According to r2SCAN meta-GGA, the Al_Ru substitutional defect at the coincidence interface between RuAl(110) and O-terminated SiO₂(0001) (α-quartz) (antisite occupying an Ru site 2.4 Å from the interface plane, one per 1.26 nm², surface cells matched 10:6, rotated by 0°, SiO₂ strained 1.1% and -1%) (remark: not checked against measurements; an idealized interface, with no sites tried inside the SiO2; the partner has distorted; the host has moments that may be an artifact; the interface was relaxed in a higher electronic state) has an E_seg vs. substitutional solute in bulk RuAl (E_seg < 0: segregation favored) of -1.84 eV.
At the RPBE level, nickel on Al sites in the RuAl(110) / Ti-terminated TiN(111) coincidence interface (areal solute density 1/1.64 nm⁻², commensurate 13:21 surface cells, θ = 11.3°, ε(TiN) = 1.7%, -1.2%) (remark: not checked against measurements; an idealized interface, with no sites tried inside the TiN) shows a segregation energy at the most stable site, relative to a substitutional site in bulk RuAl (negative = favorable segregation) of -0.37 eV.
At the r2SCAN meta-GGA level, the Σ3 (111)[11̄0] symmetric tilt CSL boundary in CsCl-type RuAl with Ru substituted by Mg (solute swapped for a Ru atom 2.6 Å from the plane of the boundary, one per 0.62 nm² of boundary area) (remark: not checked against measurements) shows an E_seg vs. substitutional solute in bulk RuAl (E_seg < 0: segregation favored) of -0.09 eV.